formula & case & theory & remark & Cu 2p3/2 binding energy (referenced to the Fermi level, calibrated to one measured line) [eV] & Cu 2p3/2 relative binding energy (substrate line set to zero) [eV] \\
\hline
bare Cu(111) slab & surface Cu atom (bonded to 9 Cu, and to Zr of the adsorbate; 0.3 Å below the adsorbate-free surface's top heavy atom) beside intact adsorbed ZrBr4, coverage 1.14 per nm² & RPBE ΔSCF on r²SCAN+rVV10 geometries & its lab check passed, but had no case like this & 933.32 & 0.51 \\